clean Pt(111), As atom (bonded to 3 Pt of the surface) of reacted AsH3 (split into As (on Pt) and 3 × H (on Pt)), coverage 0.94 per nm²; PBEsol ΔSCF on r2SCAN+rVV10 geometries (remark: not checked against measurements; other products may be lower); core-level As 3d5/2 binding-energy shift (relative to As bonded to 3 H in gaseous AsH3, after adding the adsorbate-free surface's work function) -1.94 eV